Simulation summary

| formula | case | theory | remark | electric quadrupole coupling constant C_Q of the O-17 nucleus [MHz] |
|---|---|---|---|---|
| amorphous InGaZnO4 (a-InGaZnO4) | O atom (bonded to 3 In; 3.44 Å from the defect) at an O vacancy holding one H (charge +1; as H on metal; the missing O was bonded to 3 In and 1 Zn; nearest metals Zn at 1.8 Å, In at 2.1 Å, In at 2.4 Å, In at 2.5 Å and Ga at 3.6 Å) | HSE06 on r2SCAN geometries | such values missed their lab check; a learned potential made the glass | 5.27 |